Computed values

| formula | space group | theory | electrons per atom (filled shells, Ti 3d) | band centre from the Fermi level (filled shells, Ti 3d) [eV] | electrons per atom (filled shells, Ga 4s) | band centre from the Fermi level (filled shells, Ga 4s) [eV] | electrons per atom (filled shells, Ga 4p) | band centre from the Fermi level (filled shells, Ga 4p) [eV] |
|---|---|---|---|---|---|---|---|---|
| Ti4GaC2Se | P-6m2 | r2SCAN meta-GGA | 2.8 | -2.59 | 1.3 | -5.81 | 2.3 | -2.29 |